First-principles data

Compound, Space group, Functional, Result
yttrium chromium carbide YCr2C2, Fddd, r2SCAN, Vzz at the C nucleus -1.85 ×10²¹ V/m²; C-site field-gradient asymmetry parameter 0.59
cesium potassium cadmium fluoride Cs4KCd3F12, Im-3m, r2SCAN, Vzz at the Cs nucleus 1.95 ×10²¹ V/m²; Cs-site field-gradient asymmetry parameter 0.00; unsigned quadrupole coupling constant (QCC) of Cs 0.162 MHz; highest nuclear quadrupole resonance frequency of cesium 0.035 MHz; Vzz at the K nucleus 0.00 ×10²¹ V/m²; Vzz at the Cd nucleus -8.01 ×10²¹ V/m²
Ti2TaSe6, P-31m, r²SCAN+rVV10, Vzz at the Ti nucleus -3.02 ×10²¹ V/m²; Ti-site field-gradient asymmetry parameter 0.00; unsigned quadrupole coupling constant (QCC) of Ti 18.0 MHz; highest nuclear quadrupole resonance frequency of titanium 3.86 MHz; Vzz at the Ta nucleus -13.4 ×10²¹ V/m²; Ta-site field-gradient asymmetry parameter 0.00
Pa2NHSe2, Ibam, r2SCAN, Vzz at the N nucleus -0.44 ×10²¹ V/m²; N-site field-gradient asymmetry parameter 0.45; unsigned quadrupole coupling constant (QCC) of N 0.218 MHz; highest nuclear quadrupole resonance frequency of nitrogen 0.188 MHz; Vzz at the H nucleus 0.08 ×10²¹ V/m²; H-site field-gradient asymmetry parameter 0.08